DFT results

With PBEsol on rescaled r2SCAN geometries, we obtain for an unsupported (0001) film with a thickness of 0.22 nm, made of hexagonal tantalum silicide TaSi₂ (space group #180) (1-atomic-layer slab) (remark: the relaxation wasn't fully converged) a largest atomic magnetic moment of 0.74 μB, a lowest atomic magnetic moment (negative if opposed to the largest) of 0.00 μB and a net sum of the atomic magnetic moments (per 3-atom cell) of 0.74 μB.

With r2SCAN, we obtain for a free-standing 1.36 nm diameter [100] nanowire of TiSi2 (space group Cmcm) (36 atoms per repeat, as Ti12Si24) (remark: magnetic here, unlike the bulk, perhaps spuriously; functionals differ widely on its moments; its moments gain little, and may vanish with more k-points) a largest atomic magnetic moment of 0.30 μB, a lowest atomic magnetic moment (negative if opposed to the largest) of -0.02 μB and a net sum of the atomic magnetic moments (per 36-atom cell) of 0.82 μB.